Q: What does DFT (PBEsol) give for NaTaO<sub>3</sub> (perovskite) ((001) thin film, +2% in-plane biaxial strain, Cm symmetry) (remark: not checked against measurements)?
A: The lowest optical phonon frequency ω(Γ) for the 20-atom cell with no LO-TO correction is 33 cm-1 and the maximum optical phonon frequency at Γ (20-atom cell, LO–TO splitting neglected) is 923 cm-1.